{"compound": "gas-phase dissociative electron attachment e⁻ + SiH2Me → SiHMe + H⁻", "method": "ωB97M-V//ωB97X-D3(BJ)", "remark": "not checked against measurements", "thermochemical threshold energy at 0 K [eV]": 1.99}
{"compound": "amorphous InGaZnO4 generated with a cooling rate of 3 K/ps", "system": "O atom (bonded to 1 In, 1 Ga and 2 Zn at 1.82 to 2.38 Å), defect-free, quenched sample 3", "method": "LAK on r²SCAN geometries", "remark": "such values missed their lab check; a learned potential made the glass", "quadrupole coupling C_Q of ¹⁷O [MHz]": -3.24}
{"compound": "elementary step Al(CH3)Cl* + * → AlCl* + CH3* on Mo(111)", "method": "r²SCAN+rVV10//rev-vdW-DF2", "remark": "this method puts whole depositions too far uphill", "reaction energy (each species adsorbed separately) [eV]": -0.05}
{"compound": "zincite (ZnO)", "system": "Si(Zn), in its lowest form at each charge", "method": "DD-r²SCAN", "remark": "not checked against measurements", "lowest principal value of the elastic dipole (positive if it expands the crystal) (charge +2, Fermi level at the valence band top) [eV]": -0.2, "middle principal value of the elastic dipole (positive if it expands the crystal) (charge +2, Fermi level at the valence band top) [eV]": 1.7, "highest principal value of the elastic dipole (positive if it expands the crystal) (charge +2, Fermi level at the valence band top) [eV]": 1.7}
{"compound": "the gas-phase reaction InCl2(O2CH) → InHCl2 + CO2", "method": "transition-state theory on ωB97M-V//PBE0-D3(BJ)", "remark": "not checked against measurements", "log10 of the high-pressure rate constant in s⁻¹ (200 °C)": -4.5, "log10 of the high-pressure rate constant in s⁻¹ (300 °C)": -1.3, "log10 of the high-pressure rate constant in s⁻¹ (400 °C)": 1.0}
{"compound": "gas-phase reaction Y(nPr)Cl2 → YCl2 + nPr", "method": "ωB97M-V//PBE0-D3(BJ)", "remark": "not checked against measurements", "bond dissociation enthalpy at 298 K [kJ/mol]": 285.4, "Gibbs energy of reaction at 298 K and 1 bar [kJ/mol]": 232, "Gibbs energy of reaction at 500 K and 1 bar [kJ/mol]": 193, "Gibbs energy of reaction at 700 K and 1 bar [kJ/mol]": 155}
{"compound": "adsorbate-free Rh(111)", "system": "C atom (bonded to 2 H, C and S) of intact adsorbed EtSH, coverage 1.01 per nm²", "method": "RPBE ΔSCF on r²SCAN+rVV10 geometries", "remark": "its lab check passed, but had no case like this; at best metastable, as a reacted form is lower", "core-level C 1s binding energy (from the Fermi level, calibrated to one measured line) [eV]": 285.00}
{"compound": "solid C16H41N3Si3 (SMILES CC(C)N=C(N(C(C)C)[Si](C)(C)C)N([Si](C)(C)C)[Si](C)(C)C)", "system": "molecular crystal, space group P-1, 2 formula units per primitive cell", "method": "rev-vdW-DF2", "remark": "this method missed its lab check on differences between like compounds; this functional's sublimation energies depend on the pseudopotentials", "static sublimation energy (no vibrations) [kJ/mol]": 116.2, "sublimation enthalpy at 298 K (estimated as the static energy minus 2RT) [kJ/mol]": 111.2, "energy to separate the crystal into unrelaxed molecules [kJ/mol]": 120.7, "energy change of a free molecule on relaxing from its shape in the crystal [kJ/mol]": -4.6}